Simulation summary

* initially clean Ir(111) after adsorption of 11.8 H atoms per nm², A = 0.76 nm² per surface cell: r²SCAN+rVV10 Q_Bader (mean, after modification) of surface Ir bonded to 1 added H 0.05 e, mean bond distance from surface Ir carrying 1 added H to its back-bonded Ir neighbors, intact bonds, after modification 2.710 angstrom